First-principles data

1. beta-WB, -1.2% [010] uniaxial strain: r²SCAN length of lattice vector a 3.175 Å, b 8.356 Å, cell parameter along the c axis 3.106 Å, volumetric mass density 15.69 g/cc, mean nearest-neighbour distance 2.096 Å, minimum distance from B to its nearest neighbors 1.866 Å; vs experiment: WB (oC8, Cmcm): a = 3.19 Å (on the paper's own axes); unstrained WB (β, Cmcm): density = 16 g/cm³
2. InGaAlBN$_{4}$ [I-4]: BLYP (remark: doubtful: it includes the strain energy of another functional's geometry) heat of formation -0.42 eV/atom
3. γ-InSe [R3m], -2% [1-100] uniaxial strain: DD-RSH-CAM calculated bandgap energy 1.63 eV; vs experiment: unstrained InSe (rhombohedral, R3m): band gap = 1.32 eV (indirect)
4. Pb6CdS7 [I4/mmm]: LC-ωPBE V/N 26.1 Å³/atom
5. CoIr$_{3}$Sb$_{4}$Te$_{4}$ [R3]: SevenNet-0 (machine-learned potential) (remark: without LO-TO splitting) highest phonon wavenumber at q = 0 (without LO–TO splitting) 162 cm⁻¹
6. Cu$_{2}$In [Fd-3m]: rMS-RPBEl V/N 14.7 Å³/atom
7. Co$_{3}$Ni [Pm-3m], under 1.5 GPa pressure: HISS lowest zone-center optical phonon frequency (negative if imaginary) 167.0 cm⁻¹
8. BaYS2F [P4/mmm]: HSE06 calculated bandgap energy 2.88 eV
9. RbLi2InBr6 [R-3, rhombohedral]: PET-MAD-S 1.6 (machine-learned potential) heat of formation -1.64 eV/atom
10. TaW$_{2}$Ti$_{2}$ [I4/mmm]: BEEF-vdW V/N 16.8 Å³/atom
11. BaSrSbI [R3m]: HISS lowest zone-center optical phonon frequency (negative if imaginary) 48.67 cm⁻¹
12. MgGa$_{2}$Te$_{4}$ [R-3m]: HSE06+D3(BJ) (remark: without LO-TO splitting) highest phonon wavenumber at q = 0 (without LO–TO splitting) 278 cm⁻¹